DFT results

KPt4Ge12 in Im-3
functional: r2SCAN
volume: 19.3 Å³/atom

MoAlSi in Fdd2
functional: r2SCAN
spin polarisation of the current, negative for the minority spin: 0.00 %
lowest plasma frequency of any direction: 1.67 eV
highest plasma frequency of any direction: 2.45 eV
resistivity times mean free path: 31.5 10⁻¹⁶ Ω m²
resistivity times mean free path, along the best axis: 24.1 10⁻¹⁶ Ω m²
resistivity times mean free path, along the worst axis: 48.9 10⁻¹⁶ Ω m²

Ir2SnTe in Pmmn, (001) surface, slab: large
functional: RPBE
adsorption energy of H by RPBE: -0.44 eV
adsorption energy of S by RPBE: -0.32 eV
adsorption energy of H less that of S by RPBE: -0.12 eV

BeAg2SiO4 in Pc, #7
functional: HSE06
calculated least direct gap: 2.82 eV

BeIn2O4 in Pnma, neutral O vacancy
functional: r2SCAN
change of the net moment by a vacancy: 0.00 μB

PaPdGa4Sn in Pmm2
functional: r2SCAN
volume: 19.5 Å³/atom

Co23BeO24 in Cm, #8
functional: r²SCAN+U
density: 6.30 g/cm³
energy above competing phases: 46 meV/atom

PdGe7V16O48 in P-1, #2
functional: r²SCAN+U
density: 4.98 g/cm³
energy above competing phases: 51 meV/atom

Bi16MoLaBa38O16(101) in I4/mmm, #139
functional: r²SCAN+rVV10
surface energy: 0.60 J/m2

Au2LaKSb2(0001) in P63/mmc, #194
functional: r2SCAN
surface energy: 0.35 J/m2

zeta-V2O5
functional: r²SCAN+U
mean surface energy of the equilibrium shape: 0.30 J/m²
share of the equilibrium shape on its main form of face: 53 %
flatness of the equilibrium shape: 2.78
elongation of the equilibrium shape: 1.02
formation energy of a 5 nm particle: -2.225 eV per atom

trirutile Ta2MgO6
functional: PBE0
net moment: 0.00 μB/atom

Ga16Ni7Zr6 in Fm-3m, #225, He in an interstitial position
functional: r2SCAN
change of the cell's net moment with one He atom added: 0.00 μB

AlGaIn2As4 in R3m, #160
functional: r²SCAN+rVV10
density: 5.14 g/cm³

GaCoSc in Pnma, #62
functional: r2SCAN
bulk modulus: 104 GPa

Mg6Pd5HfBr36 in C2, (100) surface
functional: r2SCAN
surface energy: 0.25 J/m2

RbReO4 in I41/a
functional: r²SCAN+rVV10
density: 5.14 g/cm³
energy above competing phases: -171 meV/atom
cohesive energy: 5.43 eV/atom
measured: density 4.99 g/cm³ (H0_4)

ordered CdTe0.75S0.25(103) in I-42m, #121
functional: r2SCAN
surface energy: 0.43 J/m2

KC6 in P63/mmc, #194
functional: r2SCAN
energy of formation: -0.04 eV/atom

InGeTe in R-3m, #166, neutral vacant Te site
functional: r²SCAN+rVV10
change of the net moment by a vacancy: 0.00 μB

CuIr2Rh2 in R-3m, #166
functional: r2SCAN
volume: 13.6 Å³/atom

PtBa4O6 in R-3c, #167
functional: HSE06
calculated band gap: 3.39 eV

Nb2Ba2O5N in Pm, #6
functional: r2SCAN
energy of formation: -2.85 eV/atom

Pt4SrP6 in C2/c, #15
functional: HSE06
calculated band gap: 0.79 eV

Ir5Co2Mn(100) in Amm2, #38
functional: RPBE
adsorption energy of N by RPBE: -0.67 eV
adsorption energy of O by RPBE: 0.36 eV
adsorption energy of N less that of O by RPBE: -1.03 eV

Si2N2Te in Cmc21, #36
functional: HSE06
calculated least direct gap: 2.52 eV

CuRbSe in Pnma, #62
functional: PBEsol
energy of formation: -0.64 eV/atom

Zr2CS2 in P-3m1, #164
functional: r2SCAN
energy of formation: -1.38 eV/atom

GaCuNi2 in I4/mmm, #139
functional: r2SCAN
energy of formation: -0.26 eV/atom

Ag2Sr2SeSF2 in P4/nmm, #129
functional: r²SCAN+rVV10
shear modulus: 32 GPa
Young's modulus: 83 GPa

ZrBa6O8 in Fm-3m, #225
functional: HSE06
calculated least direct gap: 4.00 eV

VMg6O8 in I4/mmm, #139
functional: r²SCAN+U
shear modulus: 107 GPa
Young's modulus: 259 GPa